formula & case & method & remark & energy of the reaction-path end point relative to the neutral site and H2 at infinite separation [eV] \\
\hline
V_O near the a-La2O3/a-HfO2 interface & 0.5 Å into the amorphous HfO2 from interface 1, total charge 0, reaction: the O vacancy + H2 → 2 H on its cations & HISS & one path at one site in one model; may include a change elsewhere in the stack; not checked against measurements & -1.91 \\